DFT results

## otherwise H-covered Si(001)-(2×1) with SB steps (rebonded), reaction SiH3Cl(g) → SiH3* + Cl* (dissociative adsorption) at the two atoms of the upper terrace's last dimer (bare Si and bare Si), surface cell area 4.73 nm²
HSE06-D3(BJ)//r2SCAN+rVV10 with a ωB97M-V cluster correction results
remark: not checked against measurements
ΔE_ads before reaction (negative if bound): -0.40 eV
energy of the product relative to the separated reactants: -2.43 eV

## amorphous SiO2 surface bearing 4.1 OH per square nanometer, etch step (*O)SiF3 + HBr(g) → *OH + SiBrF3(g) (HBr breaking the last Si-O back bond; once the site has reacted with 2 HF), Si site with initial Si-F bond lengths of 1.56, 1.57 and 1.57 Å and Si-O of 1.60 Å, cleavage of the 1.60 Å bond, 1.45 nm² surface cell
HSE06-D3(BJ)//r2SCAN+rVV10 results
remark: not checked against measurements; one patch of a glass that a learned potential made; one site of one small amorphous model; the surface is metastable, as it has a lower form
energy of adsorption before reaction (negative = favourable): -0.41 eV
ΔE_rxn with reactants and products at infinite separation: 0.54 eV
ΔE_r for the most favorable site identified (isolated reactants → isolated products): 0.39 eV
ΔE (separated reactants → adsorbed products): 0.12 eV